Simulation summary

gaseous VH3, name: vanadium trihydride
functional: CCSD(T)//ωB97X-D3(BJ)
remark: not checked against measurements
VIE: 9.47 eV
adiabatic ionisation energy to the rearranged cation: 6.92 eV
vertical electron affinity: 1.12 eV
EA (adiabatic): 1.48 eV
anion vertical detachment energy: 1.75 eV